Computed values

According to GGA-PBEsol, a neutral missing titanium atom in GeNTi2 (R-3m, #166) (28-atom simulation cell, with respect to the elemental phases) has an E_f of 2.3 eV.
At the rVV10 level, a neutral missing bromine atom in Ag2Br6Rh (P-31m, #162) (27-atom simulation cell, with respect to the elemental phases) shows an E_f of 1.7 eV.
According to PET-MAD-S 1.6 (machine-learned potential), a neutral Cu vacancy in Sc4Cu2ZnAl (R-3m) (32-atom cell, from the pure elements) has an E_f of 1.3 eV.
At the GGA-PBEsol level, neutral aluminum on the scandium site (site 1 of 2) in Al2GaN5Sc2 (Imm2, #44) (50-atom simulation cell, with respect to the elemental phases) shows an E_f of 0.3 eV.
At the GGA-PBEsol level, a neutral Cd vacancy (site 1 of 3) in Cd3ZnS4 (R3m) (32-atom cell, from the pure elements) shows an E_f of 3.9 eV.
At the SG4 level, a neutral Cd vacancy (site 5 of 8) in Cd8S6SeTe (R3m) (48-atom cell, from the pure elements) (remark: doubtful: it includes the strain energy of another functional's geometry) shows an E_f of 3.9 eV.
At the r2SCAN+rVV10 level, a neutral Te vacancy (site 5 of 5) in Ge3Sb2SeTe5 (Cm) (33-atom cell, from the pure elements) shows an E_f of 2.2 eV.
According to HSE06 hybrid DFT, the neutral copper interstitial in C5Ge2Si5Sn2 (R3m, #160) (42-atom simulation cell, with respect to the elemental phases) (remark: doubtful: it includes the strain energy of another functional's geometry) has an E_f of 1.7 eV.
According to r2SCAN+SOC, a neutral missing zirconium atom (14-fold site) in NScZr4 (P-1, #2) (36-atom simulation cell, with respect to the elemental phases) (remark: doubtful: it includes the strain energy of another functional's geometry) has an E_f of 3.6 eV.
According to GGA-PBEsol, the neutral copper interstitial in Ga6InSb7 (R3m, #160) (42-atom simulation cell, with respect to the elemental phases) (remark: doubtful: it relaxed to a cell whose proportions differ from the given one's by over 8%) has an E_f of 1.3 eV.
At the PET-MAD-S 1.6 (machine-learned potential) level, a neutral missing silver atom (site 2 of 3) in Ag2AlPd3 (C2/m, #12) (36-atom simulation cell, with respect to the elemental phases) shows an E_f of 0.4 eV.
At the SevenNet-l3i5 (machine-learned potential) level, a neutral carbon self-interstitial in C2Ge7Si5 (R3m, #160) (42-atom simulation cell, with respect to the elemental phases) shows an E_f of 0.5 eV.
At the GGA-PBEsol level, a neutral missing zinc atom (site 5 of 5) in Hg2S6TeZn5 (R3m, #160) (42-atom simulation cell, with respect to the elemental phases) (remark: doubtful) shows an E_f of 1.5 eV.
According to TM, neutral zirconium on the titanium site in HfN4TiZr2 (I-4m2, #119) (32-atom simulation cell, with respect to the elemental phases) (remark: doubtful: it includes the strain energy of another functional's geometry) has an E_f of -0.3 eV.
At the optPBE-vdW level, a neutral Pb-on-Cd antisite (site 4 of 5) in PbCd5S3Te3 (Cm) (36-atom cell, from the pure elements) (remark: doubtful: it includes the strain energy of another functional's geometry) shows an E_f of 0.6 eV.
According to DFT-LDA, a neutral In vacancy (site 2 of 4) in In4Ga4Se7Te (P1) (32-atom cell, from the pure elements) (remark: doubtful: it includes the strain energy of another functional's geometry) has an E_f of 2.9 eV.
At the PET-OMat-S (machine-learned potential) level, a neutral Ni-on-Co antisite (next to 2 Co, 4 Fe, 4 Ni and 2 Pt) in Fe2Co2PtNi3 (Pmm2) (32-atom cell, from the pure elements) shows an E_f of -0.1 eV.
At the GGA-PBEsol level, a neutral missing sulfur atom (site 2 of 5) in S7SeSn2W2 (Cm, #8) (36-atom simulation cell, with respect to the elemental phases) shows an E_f of 1.0 eV.
According to GGA-PBEsol, the neutral hydrogen interstitial in F6InLa (Fm-3m, #225) (32-atom simulation cell, with respect to the elemental phases) has an E_f of 2.3 eV.
At the r2SCAN meta-GGA level, neutral mercury on the tellurium site (next to 3 Cd and 1 Hg) in CdHg2Te4Zn (R3m, #160) (32-atom simulation cell, with respect to the elemental phases) shows an E_f of 1.9 eV.
At the PET-OMAD-S (machine-learned potential) level, neutral zirconium on the gallium site in Ga2PtZr2 (P4/mbm, #127) (30-atom simulation cell, with respect to the elemental phases) shows an E_f of 2.6 eV.
At the DFT-LDA level, a neutral H interstitial in LaCuGa (P31m) (27-atom cell, from the pure elements) (remark: doubtful: it includes the strain energy of another functional's geometry) shows an E_f of -0.8 eV.
At the HSE06 hybrid DFT level, a neutral missing aluminum atom in Al2NbV (P4/mmm, #123) (32-atom simulation cell, with respect to the elemental phases) (remark: doubtful: it includes the strain energy of another functional's geometry) shows an E_f of 3.1 eV.
At the MACE-MPA-0 (machine-learned potential) level, a neutral Cu-on-P antisite in NpCuPO (P4/nmm) (32-atom cell, from the pure elements) shows an E_f of 2.1 eV.